{"compound": "AgNa2SbCl6", "space_group": "R3, No. 146", "system": "121Sb Mössbauer spectrum", "method": "r2SCAN+rVV10", "Sb isomer shift relative to InSb [mm/s]": -10.63, "quadrupole coupling eQV_zz at the Sb site [mm/s]": -0.11, "electric field gradient Vzz at Sb [×10²¹ V/m²]": 0.24, "Sb-site field-gradient asymmetry parameter": 0.00}
{"compound": "EuMn2Sb2", "space_group": "P-3m1", "system": "121Sb Mössbauer spectrum", "method": "r2SCAN+rVV10", "Sb isomer shift relative to InSb [mm/s]": 1.66, "Sb-site field-gradient asymmetry parameter": 0.00}
{"compound": "GaCoLa2Sb", "space_group": "P4/mmm, No. 123", "system": "121Sb Mössbauer spectrum", "method": "r2SCAN+rVV10", "Sb isomer shift relative to InSb [mm/s]": 0.84, "quadrupole coupling eQV_zz at the Sb site [mm/s]": 2.17, "electric field gradient Vzz at Sb [×10²¹ V/m²]": -4.95, "Sb-site field-gradient asymmetry parameter": 0.00}
{"compound": "Cr4BaSb2O12", "space_group": "I4/m, No. 87", "system": "121Sb Mössbauer spectrum", "method": "r²SCAN", "Sb isomer shift relative to InSb [mm/s]": 7.33, "quadrupole coupling eQV_zz at the Sb site [mm/s]": -2.16, "electric field gradient Vzz at Sb [×10²¹ V/m²]": 4.93, "Sb-site field-gradient asymmetry parameter": 0.30}
{"compound": "BaPtBiSb", "space_group": "Cmcm", "system": "121Sb Mössbauer spectrum", "method": "r2SCAN+rVV10", "Sb isomer shift relative to InSb [mm/s]": -0.02, "quadrupole coupling eQV_zz at the Sb site [mm/s]": 6.73, "electric field gradient Vzz at Sb [×10²¹ V/m²]": -15.4, "Sb-site field-gradient asymmetry parameter": 0.26}
{"compound": "Pd4CaSb2", "space_group": "P4_2/mnm, No. 136", "system": "121Sb Mössbauer spectrum", "method": "r²SCAN", "Sb isomer shift relative to InSb [mm/s]": 1.46, "quadrupole coupling eQV_zz at the Sb site [mm/s]": -3.75, "electric field gradient Vzz at Sb [×10²¹ V/m²]": 8.56, "Sb-site field-gradient asymmetry parameter": 0.94}
{"compound": "CoSrSbO5", "space_group": "C2/c, No. 15", "system": "121Sb Mössbauer spectrum", "method": "r²SCAN", "Sb isomer shift relative to InSb [mm/s]": 8.11, "quadrupole coupling eQV_zz at the Sb site [mm/s]": -0.94, "electric field gradient Vzz at Sb [×10²¹ V/m²]": 2.14, "Sb-site field-gradient asymmetry parameter": 0.34}
{"compound": "AuSbSe", "space_group": "Pca21", "system": "121Sb Mössbauer spectrum", "method": "r2SCAN+rVV10", "Sb isomer shift relative to InSb [mm/s]": -2.70, "quadrupole coupling eQV_zz at the Sb site [mm/s]": -11.14, "electric field gradient Vzz at Sb [×10²¹ V/m²]": 25.4, "Sb-site field-gradient asymmetry parameter": 0.49}
{"compound": "TlHgSbTe3", "space_group": "Cmc21", "system": "121Sb Mössbauer spectrum", "method": "r2SCAN+rVV10", "Sb isomer shift relative to InSb [mm/s]": -6.34, "quadrupole coupling eQV_zz at the Sb site [mm/s]": -0.95, "electric field gradient Vzz at Sb [×10²¹ V/m²]": 2.16, "Sb-site field-gradient asymmetry parameter": 0.96}
{"compound": "Cu3SbTe4", "space_group": "Pmn2_1, No. 31", "system": "121Sb Mössbauer spectrum", "method": "r2SCAN+rVV10", "Sb isomer shift relative to InSb [mm/s]": -2.47, "quadrupole coupling eQV_zz at the Sb site [mm/s]": 0.43, "electric field gradient Vzz at Sb [×10²¹ V/m²]": -0.98, "Sb-site field-gradient asymmetry parameter": 0.34}
{"compound": "RhNb6Sb", "space_group": "Pm-3, No. 200", "system": "121Sb Mössbauer spectrum", "method": "r²SCAN", "Sb isomer shift relative to InSb [mm/s]": 3.04, "quadrupole coupling eQV_zz at the Sb site [mm/s]": 0.00}
{"compound": "Au6Pd12Sb", "space_group": "R-3, No. 148", "system": "121Sb Mössbauer spectrum", "method": "r²SCAN", "Sb isomer shift relative to InSb [mm/s]": 1.87, "quadrupole coupling eQV_zz at the Sb site [mm/s]": -0.39, "electric field gradient Vzz at Sb [×10²¹ V/m²]": 0.88, "Sb-site field-gradient asymmetry parameter": 0.00}
{"compound": "Pt3Ba6Sb", "space_group": "P2_1/m, No. 11", "system": "121Sb Mössbauer spectrum", "method": "r²SCAN", "Sb isomer shift relative to InSb [mm/s]": 0.95, "quadrupole coupling eQV_zz at the Sb site [mm/s]": 2.51, "electric field gradient Vzz at Sb [×10²¹ V/m²]": -5.72, "Sb-site field-gradient asymmetry parameter": 0.45}
{"compound": "Sc3SbO7", "space_group": "Cmcm, No. 63", "system": "121Sb Mössbauer spectrum", "method": "r²SCAN", "Sb isomer shift relative to InSb [mm/s]": 8.46, "quadrupole coupling eQV_zz at the Sb site [mm/s]": -5.81, "electric field gradient Vzz at Sb [×10²¹ V/m²]": 13.3, "Sb-site field-gradient asymmetry parameter": 0.30}
{"compound": "CuSb2", "space_group": "P-3m1, No. 164", "system": "121Sb Mössbauer spectrum", "method": "r2SCAN+rVV10", "Sb isomer shift relative to InSb [mm/s]": -2.28, "quadrupole coupling eQV_zz at the Sb site [mm/s]": -5.07, "electric field gradient Vzz at Sb [×10²¹ V/m²]": 11.6, "Sb-site field-gradient asymmetry parameter": 0.00}
{"compound": "SnNb6Sb", "space_group": "Amm2, No. 38", "system": "121Sb Mössbauer spectrum", "method": "r²SCAN", "Sb isomer shift relative to InSb [mm/s]": 2.89, "quadrupole coupling eQV_zz at the Sb site [mm/s]": -1.73, "electric field gradient Vzz at Sb [×10²¹ V/m²]": 3.94, "Sb-site field-gradient asymmetry parameter": 0.25}
{"compound": "Sn2Pd3Sb", "space_group": "Cmcm, No. 63", "system": "121Sb Mössbauer spectrum", "method": "r²SCAN", "Sb isomer shift relative to InSb [mm/s]": 0.11, "quadrupole coupling eQV_zz at the Sb site [mm/s]": -1.21, "electric field gradient Vzz at Sb [×10²¹ V/m²]": 2.76, "Sb-site field-gradient asymmetry parameter": 0.29}
{"compound": "LaPdSb", "space_group": "F-43m", "system": "121Sb Mössbauer spectrum", "method": "r2SCAN+rVV10", "Sb isomer shift relative to InSb [mm/s]": 1.09, "quadrupole coupling eQV_zz at the Sb site [mm/s]": 0.00}
{"compound": "MgPd4Sb", "space_group": "C2/m", "system": "121Sb Mössbauer spectrum", "method": "r²SCAN", "Sb isomer shift relative to InSb [mm/s]": 1.40, "quadrupole coupling eQV_zz at the Sb site [mm/s]": 1.75, "electric field gradient Vzz at Sb [×10²¹ V/m²]": -4.00, "Sb-site field-gradient asymmetry parameter": 0.19}
{"compound": "SnFe2Sb2", "space_group": "C2/c, No. 15", "system": "121Sb Mössbauer spectrum", "method": "r²SCAN", "Sb isomer shift relative to InSb [mm/s]": -0.41, "quadrupole coupling eQV_zz at the Sb site [mm/s]": -9.96, "electric field gradient Vzz at Sb [×10²¹ V/m²]": 22.7, "Sb-site field-gradient asymmetry parameter": 0.22}
{"compound": "BiCs3Sb2O6", "space_group": "P-3m1, No. 164", "system": "121Sb Mössbauer spectrum", "method": "r²SCAN", "Sb isomer shift relative to InSb [mm/s]": 0.13, "quadrupole coupling eQV_zz at the Sb site [mm/s]": 11.55, "electric field gradient Vzz at Sb [×10²¹ V/m²]": -26.3, "Sb-site field-gradient asymmetry parameter": 0.00}
{"compound": "Ag2SnSbS4", "space_group": "Pmn21", "system": "121Sb Mössbauer spectrum", "method": "r2SCAN+rVV10", "Sb isomer shift relative to InSb [mm/s]": -5.33, "quadrupole coupling eQV_zz at the Sb site [mm/s]": -3.62, "electric field gradient Vzz at Sb [×10²¹ V/m²]": 8.25, "Sb-site field-gradient asymmetry parameter": 0.75}
{"compound": "SrRh2Sb2", "space_group": "I4/mmm", "system": "121Sb Mössbauer spectrum", "method": "r²SCAN", "Sb isomer shift relative to InSb [mm/s]": 1.19, "quadrupole coupling eQV_zz at the Sb site [mm/s]": -7.06, "electric field gradient Vzz at Sb [×10²¹ V/m²]": 16.1, "Sb-site field-gradient asymmetry parameter": 0.00}
{"compound": "Li2TlSb", "space_group": "Fm-3m", "system": "121Sb Mössbauer spectrum", "method": "r²SCAN", "Sb isomer shift relative to InSb [mm/s]": 0.07, "quadrupole coupling eQV_zz at the Sb site [mm/s]": 0.00}
{"compound": "CuPd4Sb", "space_group": "Cmmm, No. 65", "system": "121Sb Mössbauer spectrum", "method": "r²SCAN", "Sb isomer shift relative to InSb [mm/s]": 2.02, "quadrupole coupling eQV_zz at the Sb site [mm/s]": 0.46, "electric field gradient Vzz at Sb [×10²¹ V/m²]": -1.06, "Sb-site field-gradient asymmetry parameter": 0.91}
{"compound": "InAu2SbSe4", "space_group": "P1, No. 1", "system": "121Sb Mössbauer spectrum", "method": "r2SCAN+rVV10", "Sb isomer shift relative to InSb [mm/s]": -6.11, "quadrupole coupling eQV_zz at the Sb site [mm/s]": 5.32, "electric field gradient Vzz at Sb [×10²¹ V/m²]": -12.1, "Sb-site field-gradient asymmetry parameter": 0.03}
{"compound": "Sn2LaSb", "space_group": "P4/mmm, No. 123", "system": "121Sb Mössbauer spectrum", "method": "r2SCAN+rVV10", "Sb isomer shift relative to InSb [mm/s]": -1.56, "quadrupole coupling eQV_zz at the Sb site [mm/s]": -13.37, "electric field gradient Vzz at Sb [×10²¹ V/m²]": 30.5, "Sb-site field-gradient asymmetry parameter": 0.00}
{"compound": "Ag3SbBr2F6", "space_group": "C2/m, No. 12", "system": "121Sb Mössbauer spectrum", "method": "r²SCAN", "Sb isomer shift relative to InSb [mm/s]": 9.61, "quadrupole coupling eQV_zz at the Sb site [mm/s]": -0.93, "electric field gradient Vzz at Sb [×10²¹ V/m²]": 2.12, "Sb-site field-gradient asymmetry parameter": 0.40}
{"compound": "Bi2Ni4Ti3Sb2", "space_group": "I-42m, No. 121", "system": "121Sb Mössbauer spectrum", "method": "r²SCAN", "Sb isomer shift relative to InSb [mm/s]": 2.37, "quadrupole coupling eQV_zz at the Sb site [mm/s]": 2.58, "electric field gradient Vzz at Sb [×10²¹ V/m²]": -5.88, "Sb-site field-gradient asymmetry parameter": 0.69}
{"compound": "AuSbP2O8", "space_group": "C2/m, No. 12", "system": "121Sb Mössbauer spectrum", "method": "r²SCAN", "Sb isomer shift relative to InSb [mm/s]": 9.84, "quadrupole coupling eQV_zz at the Sb site [mm/s]": 2.10, "electric field gradient Vzz at Sb [×10²¹ V/m²]": -4.80, "Sb-site field-gradient asymmetry parameter": 0.39}
{"compound": "CrSr2SbO6", "space_group": "Fm-3m, No. 225", "system": "121Sb Mössbauer spectrum", "method": "r²SCAN", "Sb isomer shift relative to InSb [mm/s]": 9.19, "quadrupole coupling eQV_zz at the Sb site [mm/s]": -0.01, "electric field gradient Vzz at Sb [×10²¹ V/m²]": 0.014, "Sb-site field-gradient asymmetry parameter": 0.00}
{"compound": "Pt6MgSb", "space_group": "P4/mmm, No. 123", "system": "121Sb Mössbauer spectrum", "method": "r²SCAN", "Sb isomer shift relative to InSb [mm/s]": 0.17, "quadrupole coupling eQV_zz at the Sb site [mm/s]": -1.22, "electric field gradient Vzz at Sb [×10²¹ V/m²]": 2.79, "Sb-site field-gradient asymmetry parameter": 0.00}